Calculated properties

| Formula | Case | Functional | Remark | Result |
|---|---|---|---|---|
| amorphous SiO2 slab bearing 4.1 OH per square nanometer of surface | band of the Si-O stretch of OH bonded to Si (mixed with the bend of OH bonded to Si; motion of the slab's own bonds; the higher in wavenumber of 2 such; one mode per cell) at the reacting site after the step O-H* + SiCl4 → O-SiCl3* + HCl, cell area 1.5 nm² | r²SCAN+rVV10 | such values missed their lab check in r2SCAN+rVV10; one small patch, and a learned potential made the glass; the product may have lower forms; less sure, as it couples to atoms that were held | harmonic normal-mode frequency 950 1/cm |
| β-phase Si3N4 (0001) surface with areal densities of 6.0 NH2/nm² and 6.0 NH/nm² | band of the symmetric N-H stretch of NH2 bonded to Hf (the lower in wavenumber of 2 such; one mode per cell) at the reacting site after the step N-HfCl2(NH2)* + NH3 → N-HfCl(NH2)2* + HCl (earlier: HfCl4 binds at N-H and loses Cl as HCl, then NH3 replaces the grafted group's Cl with NH2, releasing HCl), cell area 1.5 nm² | r²SCAN+rVV10 | such values missed their lab check in r2SCAN+rVV10; the product may have lower forms | harmonic normal-mode frequency 3423 1/cm; Morse-corrected vibrational frequency 3264 1/cm; ω_harm (D in place of H) 2476 1/cm |